First-principles data

DFT (r2SCAN) predicts that an O atom (bonded to 2 In and 1 Zn; to 2 In, 1 Ga and 1 Zn without the defect; 2.51 Å from the defect) at an O vacancy (charge +2; the missing O was bonded to 2 In and 2 Ga; nearest metals Ga at 2.2 Å, In at 2.3 Å, Ga at 2.3 Å, In at 2.7 Å and Zn at 3.0 Å) in glassy InGaZnO<sub>4</sub> (remark: such values missed their lab check; a learned potential made the glass; includes a lasting rearrangement of the glass) has a ¹⁷O NMR quadrupolar coupling parameter C_Q of 5.13 MHz and an asymmetry parameter of the nuclear quadrupole interaction of 0.28.
HSE06-D3(BJ)//r2SCAN+rVV10 with a ωB97M-V cluster correction gives the reaction O-SiH3* + NH2 → O-SiH2* + NH3 (hydrogen abstraction by a radical; following O-H* + SiH3(NiPr2) → O-SiH3* + HNiPr2; the grafted Si is bonded to one O of the surface) on α-cristobalite SiO<sub>2</sub>(101) with a single-silanol surface concentration of 4.9 × 10¹⁴ cm⁻² (1.63 nm² cell) (remark: not checked against measurements; depends by tenths of an eV on whether the radical is hydrogen-bonded; depends on whether the radical takes a hydrogen bond) an intrinsic activation energy (adsorbed state to transition state) of 0.37 eV, an E(TS) − E(separated reactants) of -0.09 eV, a reverse barrier from the adsorbed products of 1.18 eV and an effective barrier with desorption included (largest climb from any state to a later one along the reaction path) of 0.56 eV.